Formula  Case  Theory  Remark  Result
Mg-Hf co-doped wurtzite GaN with 8.33% Mg and 8.33% Hf on the cation sites  no applied stress, one SQS realization with cell contents Ga40Mg4Hf4N48  GGA-PBEsol  the same calculation in HSE06 missed its lab check  calculated band gap (counting any defect levels) 1.8 eV
polar o-phase of HfO2 (Pca2₁)  coherent (nucleation-free) switching via the tetragonal phase, (001) film, -1% biaxial strain  HSE06 on r2SCAN+rVV10 geometries  -  calculated band gap (at the transition state) 6.4 eV
antipolar orthorhombic (Pbca) HfO2 with Ce on 12.5% of the cation sites, with the dopants filling adjacent cation planes in turn, normal to the polar phase's a axis  σ = 0, Hf28Ce4O64 supercell  r2SCAN+rVV10  not checked against measurements  calculated band gap (counting any defect levels) 2.3 eV
wurtzite AlN with Lu on 16.7% of the cation sites  stress-free, one quasi-random Al40Lu8N48 cell, uniform polarization reversal through the layered hexagonal structure  HSE06 on r2SCAN+rVV10 geometries  -  calculated band gap (at the transition state) 3.6 eV
P42/nmc-phase ZrO2 whose cation sites are 6.25% Gd and whose O sites are 1.56% vacant, the vacancies compensating the dopant  -2% biaxial strain relative to the polar phase's (001) plane, lowest-energy orientation for this phase, one Zr30Gd2O63 SQS cell  DFT-LDA  not checked against measurements; 4f levels left out  calculated band gap (counting any defect levels) 3.9 eV
wurtzite GaN with Y on 50% of the cation sites  stress-free, one quasi-random Ga24Y24N48 cell  HSE06 hybrid DFT  this method missed its lab check  calculated band gap (counting any defect levels) 3.0 eV
TiO2 (anatase, 8 f.u. cell, 6 Zr in place of Ti)  single SQS, zero stress, space group P-1  r2SCAN+rVV10  not checked against measurements  calculated band gap 3.3 eV
P42/nmc-phase HfO2 whose cation sites are 6.25% Ba and whose O sites are 3.12% vacant, the vacancies compensating the dopant  no applied stress, one SQS realization with cell contents Hf30Ba2O62  HSE06 hybrid DFT  not checked against measurements; the tetragonal cell is distorted, and is tetragonal only on average  calculated band gap (counting any defect levels) 5.9 eV
vacancy-compensated Al-doped ZrO2 (monoclinic, P21/c) with 6.25% Al on cation sites and 1.56% vacancies on O sites  +2% biaxial strain relative to the polar phase's (001) plane, lowest-energy orientation for this phase, one Zr30Al2O63 SQS cell  r2SCAN meta-GGA  not checked against measurements  calculated band gap (counting any defect levels) 4.2 eV
anatase TiO2 with 1 N for O and 1 F for O in 8 formula units  lowest arrangement found, stress-free, space group Cmm2  DFT-LDA  not checked against measurements  calculated band gap 1.4 eV
polar orthorhombic Hf0.5Zr0.5O2 (space group Pca2_1) with 6.25% of the cations replaced by Sc and 3.12% of the anions replaced by F  mechanically free, single SQS configuration Hf15Zr15Sc2O62F2, uniform polarization flip, spacer layers turn polar and polar layers turn into spacers  HSE06 on r2SCAN+rVV10 geometries  another path to the same state is lower  calculated band gap (at the transition state) 6.2 eV
rutile-structured TiO2 with Al-for-Ti and F-for-O substitutions (1 and 1, respectively, per 8-f.u. supercell)  fully strained (110) epilayer on IrO2, lowest-energy configuration sampled, SG Cm  DD-PBE0 on r2SCAN+rVV10 geometries  not checked against measurements  calculated band gap 3.6 eV
Pbcn-phase HfO2 with Yb substituting 6.25% of the cations, compensated by O vacancies at 1.56% of O sites  no applied stress, one SQS realization with cell contents Hf30Yb2O63  r2SCAN meta-GGA  not checked against measurements; 4f levels left out  calculated band gap (counting any defect levels) 4.0 eV
180° DW on (31-40) in wurtzite-type CuI  kinked IDB*, kink spacing 3½ cells, migrating by kink motion  r2SCAN+rVV10  not checked against measurements; small changes of the gap are unreliable  calculated band gap (of a single domain, on the supercell's k-mesh) 1.7 eV; calculated band gap (with the walls, on the supercell's k-mesh) 1.7 eV; ΔEv (relative to single domain) -0.05 eV; Ec − Ec(single domain) -0.08 eV
GaN, layered hexagonal, buckling suppressed by constraint, cation-site dopants Ca (4.17%) and Ta (2.08%)  no applied stress, one SQS realization with cell contents Ga45Ca2TaN48  HSE06 on r2SCAN+rVV10 geometries  this method missed its lab check  calculated band gap (counting any defect levels) 2.6 eV
tetragonal (P42/nmc) Hf0.5Zr0.5O2 with Sc on 6.25% of the cation sites and Ta on 6.25% of the cation sites  stress-free, one quasi-random Hf14Zr14Sc2Ta2O64 cell  HSE06 hybrid DFT  not checked against measurements  calculated band gap (counting any defect levels) 5.6 eV
polar orthorhombic (Pca21) ZrO2 with Ce on 6.25% of the cation sites  (001) epitaxial film, +1% biaxial strain, alloy modeled by one Zr30Ce2O64 SQS  GGA-PBEsol  not checked against measurements  calculated band gap (counting any defect levels) 2.0 eV
ZB AlN containing 16.7% boron (cation basis)  no applied stress, one SQS realization with cell contents Al40B8N48  r2SCAN meta-GGA  the same calculation in HSE06 missed its lab check  calculated band gap (counting any defect levels) 3.8 eV
polar orthorhombic (Pca21) Hf0.5Zr0.5O2 with Si on 9.38% of the cation sites  no applied stress, one SQS realization with cell contents Zr15Hf14Si3O64  HSE06 on r2SCAN+rVV10 geometries  not checked against measurements  calculated band gap (counting any defect levels) 5.5 eV
periodic stack of TiO2 and GeO2 (001) layers sharing one rutile lattice  alternating 2 and 2 cation layers, stress-free, space group P-421m  DD-PBE0 on r2SCAN+rVV10 geometries  not checked against measurements  calculated band gap 3.1 eV
vacancy-compensated Er-doped HfO2 (monoclinic, P21/c) with 6.25% Er on cation sites and 1.56% vacancies on O sites  +2% biaxial strain relative to the polar phase's (111) plane, lowest-energy orientation for this phase, one Hf30Er2O63 SQS cell  GGA-PBEsol  not checked against measurements; 4f levels left out  calculated band gap (counting any defect levels) 3.7 eV
rutile TiO2 with 1 La for Ti and 1 P for Ti in 8 formula units  lowest arrangement found, stress-free, space group P1  GGA-PBEsol  not checked against measurements; the rutile cell is partly reconstructed  calculated band gap 2.9 eV
antiparallel-stacked PtS2 bilayer in the AbC AcB configuration  under +4% biaxial strain, stacking listed bottom to top, anions in uppercase  DFT-LDA  not checked against measurements  calculated band gap 0.8 eV
Ca+Zr co-substituted rocksalt Al0.75Sc0.25N (cation-site fractions: 2.08% Ca, 2.08% Zr)  no applied stress, one SQS realization with cell contents Al34Sc12ZrCaN48  r2SCAN meta-GGA  the same calculation in HSE06 missed its lab check  calculated band gap (counting any defect levels) 1.8 eV
tetragonal (P42/nmc) ZrO2 with Sr on 3.12% of the cation sites and compensating vacancies on 1.56% of the O sites  clamped to the polar phase's (111) plane at 0% biaxial strain, in its own lowest orientation, one quasi-random Zr31SrO63 cell  GGA-PBEsol  not checked against measurements  calculated band gap (counting any defect levels) 3.9 eV
sphalerite-structure Al0.67Sc0.33N:(Mg,Hf) with 8.33 at.% Mg and 8.33 at.% Hf relative to all cations  no applied stress, one SQS realization with cell contents Al24Sc16Hf4Mg4N48  HSE06 on r2SCAN+rVV10 geometries  this method missed its lab check  calculated band gap (counting any defect levels) 3.2 eV
polar o-phase of Hf0.5Zr0.5O2 (Pca2₁)  +1% biaxial strain relative to the polar phase's (111) plane, lowest-energy orientation for this phase, one Hf16Zr16O64 SQS cell  GGA-PBEsol  not checked against measurements  calculated band gap 4.0 eV
rocksalt AlN co-doped with 8.33% Hf on the cation sublattice and 8.33% C on the anion sublattice  no applied stress, one SQS realization with cell contents Al44Hf4C4N44  DFT-LDA  the same calculation in HSE06 missed its lab check  calculated band gap (counting any defect levels) 2.0 eV
layered hexagonal (held flat) GaN with O on 12.5% of anion sites and compensating vacancies on 4.17% of cation sites  σ = 0, Ga46N42O6 supercell  r2SCAN+rVV10  the same calculation in HSE06 missed its lab check  calculated band gap (counting any defect levels) 1.9 eV
rutile TiO2 with 1 substitutional Mg_Ti and 1 interstitial Mg in 8 formula units  lowest-energy config. found, stress σ = 0, s.g. P1  DFT-LDA  not checked against measurements  calculated band gap 2.6 eV
polar Pca2₁ Hf0.5Zr0.5O2 containing Ca on 3.12% of cation sites together with compensating O-site vacancies on 1.56% of O sites  Zr16Hf15CaO63 SQS (one configuration), (001) film strained biaxially by -1%, collective polarization reversal, anions crossing the cation planes, Pbcm-mediated  HSE06 on r2SCAN+rVV10 geometries  -  calculated band gap (at the transition state) 4.8 eV
P42/nmc-phase Hf0.5Zr0.5O2 whose cation sites are 18.8% Er and whose O sites are 4.69% vacant, the vacancies compensating the dopant  no applied stress, one SQS realization with cell contents Hf13Zr13Er6O61  HSE06 on r2SCAN+rVV10 geometries  not checked against measurements; the tetragonal cell is distorted, and is tetragonal only on average; nearer to cubic than to tetragonal; 4f levels left out  calculated band gap (counting any defect levels) 5.5 eV